Computed values

| formula | symmetry | method | bulk modulus [GPa] |
|---|---|---|---|
| Zn₃SSeTe | #44 | PET-OMat-S (machine-learned potential) | 54 |